Simulation summary

According to LAK on r2SCAN geometries, an O atom (bonded to 1 In and 3 Zn; 3.26 Å from the defect) at interstitial H (charge +1; as a hydroxyl; nearest metals Ga at 2.4 Å, Zn at 2.5 Å, Zn at 2.7 Å, Zn at 2.8 Å and Ga at 3.0 Å) in InGaZnO4 with an amorphous structure (remark: such values missed their lab check; a learned potential made the glass) has an electric quadrupole coupling constant C_Q of the O-17 nucleus of 1.64 MHz.